Computed values

ordered Sc0.5Al0.5N(110) slab (space group P4/mmm, no. 123), 6.5 Å slab | PBEsol (remark: doubtful: it includes the strain energy of another functional's geometry) | surface energy σ: 1.2 J m-2
Ni2Ti2GeSi(010) slab (space group P2_1/m, no. 11), 7.3 Å slab | MACE-MPA-0 (machine-learned potential) | surface energy σ: 2.2 J m-2
orthorhombic NiTiSi(100) slab, 12.3 Å slab | LDA (remark: doubtful: it includes the strain energy of another functional's geometry) | surface energy σ: 3.1 J m-2
ordered W0.5Mo0.5N(11-20) slab (space group P3m1, no. 156), 4.4 Å slab | PET-OMAD-S (machine-learned potential) | surface energy σ: 1.6 J m-2
CuPt-ordered GaAs0.5Sb0.5(11-20) slab (space group R3m, no. 160), 4.2 Å slab | MACE-MPA-0 (machine-learned potential) | surface energy σ: 0.4 J m-2
Ru (ruthenium), (0001)-oriented surface, 8.5 Å slab | PBE (remark: doubtful: it includes the strain energy of another functional's geometry) | surface energy σ: 2.6 J m-2
permingeatite (Cu3SbSe4), (100)-oriented surface, 5.6 Å slab | r2SCAN | surface energy σ: 0.6 J m-2
fluorite-type ScH2 (space group Fm-3m), (110) surface, 10.0 Å film | PET-OMAD-S (machine-learned potential) | surface energy σ: 1.3 J m-2
rutile (titanium dioxide), (100)-oriented surface, 7.0 Å slab | PBE | surface energy σ: 0.7 J m-2 [measured: TiO2 (rutile, P42/mnm): mean surface energy = 2.2 J/m² (surface enthalpy)]
ordered Sn0.5Ge0.5Te(010) slab (space group Cm, no. 8), 8.6 Å slab | PET-MAD-S 1.6 (machine-learned potential) (remark: doubtful) | surface energy σ: 0.2 J m-2
B3As2Sb(11-20) slab (space group P3m1, no. 156), 3.5 Å slab | revTPSS (remark: doubtful: it includes the strain energy of another functional's geometry) | surface energy σ: 0.9 J m-2
rock-salt hafnium nitride(001) slab (space group Fm-3m, no. 225), 9.0 Å slab | LDA | surface energy σ: 2.0 J m-2